Calculated properties

- AlGa4Cu3La2 (P-4m2), neutral Ga-site vacancy (V_{Ga}) (site 2 of 3), 30-atom cell, from the pure elements: r2SCAN meta-GGA formation energy 2.02 eV
- AgYS2 (Pnma), neutral Y-site vacancy (V_{Y}), 32-atom cell, from the pure elements: GGA-PBEsol formation energy 7.71 eV
- HgCd5S3Se3 (Cm), neutral Hg on the Cd site (Hg_{Cd}) (site 2 of 5), 36-atom cell, from the pure elements: GAM (remark: doubtful: it includes the strain energy of another functional's geometry) formation energy 1.19 eV
- Zr3N2 (R-3c), neutral B interstitial (B_{i}), 30-atom cell, N-rich: PET-MAD-S 1.6 (machine-learned potential) formation energy -0.27 eV
- Zn2Sr2Sb2O (P63/mmc), neutral Sr-site vacancy (V_{Sr}) (6-fold site), 42-atom cell, from the pure elements: r2SCAN+D3(BJ)-ATM formation energy 4.33 eV
- Al4AgTi3 (P2/m), neutral Ti-site vacancy (V_{Ti}) (next to 8 Al and 4 Ti), 32-atom cell, from the pure elements: GGA-PBEsol formation energy 1.86 eV
- Ca5Al4 (C2/m), neutral Al vacancy (next to 1 Al), 36-atom cell, Al-rich: MACE-MPA-0 (machine-learned potential) formation energy 0.84 eV
- ZnPd4Ba2As3 (P-4m2), neutral As on the Pd site (As_{Pd}) (site 1 of 3), 30-atom cell, from the pure elements: GGA-PBEsol formation energy 1.13 eV
- GaBiO3 (Cm), neutral Bi-site vacancy (V_{Bi}), 30-atom cell, from the pure elements: r2SCAN meta-GGA formation energy 6.26 eV
- HfZr2O (Pnna), neutral Hf vacancy, 32-atom cell, from the pure elements: MACE-MPA-0 (machine-learned potential) formation energy 2.56 eV
- TaTi5C5 (P-1), neutral C-site vacancy (V_{C}) (site 3 of 3), 33-atom cell, from the pure elements: HSE06 hybrid DFT (remark: doubtful: it includes the strain energy of another functional's geometry) formation energy 1.24 eV
- GaPtLa2 (P21/m), neutral N interstitial (N_{i}), 32-atom cell, from the pure elements: SevenNet-l3i5 (machine-learned potential) formation energy -1.76 eV
- NbRh2Zn (I4/mmm), neutral Rh vacancy, 32-atom cell, from the pure elements: PET-MAD-S 1.6 (machine-learned potential) (remark: doubtful: it relaxed to a cell whose proportions differ from the given one's by over 8%) formation energy 2.27 eV
- Zn6SeTe5 (Pm), neutral Te vacancy (site 1 of 5), 24-atom cell, from the pure elements: HSE06 hybrid DFT (remark: doubtful: it includes the strain energy of another functional's geometry) formation energy 3.53 eV
- In6YLa (P-6m2), neutral Y on the In site (Y_{In}) (site 2 of 2), 24-atom cell, from the pure elements: LAK (remark: doubtful: it includes the strain energy of another functional's geometry) formation energy 0.24 eV
- Al5Ga2P5As2 (Cm), neutral Al-site vacancy (V_{Al}) (site 5 of 5), 28-atom cell, from the pure elements: HSE06 hybrid DFT (remark: doubtful: it includes the strain energy of another functional's geometry) formation energy 5.75 eV
- In7P2Sb5 (Cm), neutral P-site vacancy (V_{P}) (site 1 of 2), 42-atom cell, from the pure elements: PET-OMat-S (machine-learned potential) formation energy 1.78 eV
- In8P4As3Sb (P3m1), neutral In on the As site (In_{As}) (site 1 of 3), 48-atom cell, from the pure elements: DFT-LDA (remark: doubtful: it includes the strain energy of another functional's geometry) formation energy 1.78 eV
- Co2PuSi2 (Fmmm), neutral Si-site vacancy (V_{Si}), 30-atom cell, from the pure elements: PET-OMat-S (machine-learned potential) formation energy 3.65 eV
- Al4GaInAs6 (Cm), neutral As-site vacancy (V_{As}) (site 1 of 6), 36-atom cell, from the pure elements: r2SCAN+D3(BJ)-ATM formation energy 4.29 eV
- SnCu2S2Se (Cm), neutral Sn-site vacancy (V_{Sn}), 36-atom cell, from the pure elements: SCAN (remark: doubtful: it includes the strain energy of another functional's geometry) formation energy 1.81 eV
- VNb8 (I4/mmm), neutral Nb-site vacancy (v_{Nb}) (14-fold site), 27-atom cell, V-rich: r2SCAN meta-GGA formation energy 3.07 eV
- Bi5Ba8Se (I-4), neutral Bi-site vacancy (V_{Bi}) (site 1 of 2), 28-atom cell, from the pure elements: GGA-PBEsol formation energy 1.30 eV
- HgCd4S3Te2 (Cm), neutral S-site vacancy (V_{S}) (site 1 of 3), 30-atom cell, from the pure elements: rev-vdW-DF2 (remark: doubtful: it includes the strain energy of another functional's geometry) formation energy 2.56 eV